Calculated properties

NbW2C in Cmcm by DFT-HSE06 (remark: without LO-TO splitting) => maximum zone-center phonon frequency (no LO-TO splitting) 535 cm-1
Hf2Si in I4/mcm by HSE12s => average volume per atom 19 Å3/atom
CsRbH4N2 in Pm, (001)-plane biaxial strain: +3% by DFT-PBEsol => E(ε) − E(0) 0.818 meV atom⁻¹, average in-plane stress (tensile positive) 0.137 GPa
ZrVW2 in P4/mmm, in the NbVW2 lattice by HSE12 => lowest q = 0 optical phonon frequency ν_opt (minus sign if imaginary) 72.87 cm-1
cubic Li3Sb, [110]–[001] shear strain: +3.6% by DFT-HSE06 (remark: without LO-TO splitting) => maximum zone-center phonon frequency (no LO-TO splitting) 365 cm-1
Ta2V4C3N3 in P3m1 by DFT-PBEsol => electrical resistivity at 300 K 49 μΩ cm
Ag2InAlS2Se2 in P1 by MACE-MPA-0 (machine-learned potential) => lowest q = 0 optical phonon frequency ν_opt (minus sign if imaginary) 31.92 cm-1
Sr3Ca5N4F4 in Cm by DFT-HSE06 => K_0 61 GPa
Cs3RbCu2P2 in Pm, (100)-plane biaxial strain: -1.2% by DFT-r2SCAN (remark: without LO-TO splitting) => maximum zone-center phonon frequency (no LO-TO splitting) 340 cm-1
BeHgZn2Te4 in P-4m2 by SevenNet-l3i5 (machine-learned potential) => Voigt–Reuss–Hill shear modulus 18.41 GPa, Hill Young's modulus E_H 48.30 GPa, elastic tensor component C11 71.60 GPa, elastic tensor component C12 19.91 GPa, elastic tensor component C13 35.26 GPa, elastic tensor component C33 60.63 GPa
NiAs-type AlAs by RPA@r2SCAN => total energy per atom referenced to the zinc-blende (B3) structure 314.9 meV atom⁻¹
CsRbAuBi in Ama2, in the CsKAuBi lattice by CAM-B3LYP => computed band-gap energy 3.7 eV
AuCN in P6mm by sX-LDA => computed smallest direct gap 2.857 eV
LiInSe2 in P-4m2 by DFT-r2SCAN => average volume per atom 26 Å3/atom
TiSi2C3 in Imm2 by PBE0-1/3 => computed smallest direct gap 3.114 eV
Ag3SO4F in P-43m, -3% uniaxial strain along [110], other dimensions held by DFT-HSE06 => computed smallest direct gap 3.766 eV, E(ε) − E(0) 3.041 meV atom⁻¹, axial stress under uniaxial loading (tensile positive) -2.354 GPa
HHgOF in Pnma by DFT-HSE06 => computed smallest direct gap 1.929 eV
Zn4Hg2Se4TeS in Cm by DFT-HSE06 => enthalpy of formation -0.6 eV/atom
CaCdGe in P4/nmm by PET-OMat-S (machine-learned potential) => K_0 46 GPa
Ti3W in Pm-3n by BLYP => average volume per atom 17 Å3/atom
Ti3ZnN in P63/mmc by DFT-r2SCAN => electrical resistivity at 300 K 24 μΩ cm
MgZr2C in R-3m, in the MgTi2C lattice by DFT-r2SCAN => ρ_ab (phonon-limited, 300 K) 11.65 μΩ cm, phonon resistivity ρ_ph parallel to c at room temperature 26.83 μΩ cm, total EPC strength λ 0.161, average distance an electron travels between collisions at room temperature 15.94 nm
SnPbGe4S2Te4 in Cm, +3% biaxial strain parallel to (001), zero out-of-plane strain by DFT-PBEsol => lowest q = 0 optical phonon frequency ν_opt (minus sign if imaginary) 37.13 cm-1
WNb2Mo3 in P4/mmm by PET-OMAD-S (machine-learned potential) => elastic tensor component C44 63.03 GPa, Poisson's ratio (Voigt–Reuss–Hill average) 0.344, polycrystalline longitudinal sound velocity 5.397 km/s, shear sound speed (polycrystalline) 2.633 km/s, elastic Debye temperature θ_D 349.2 K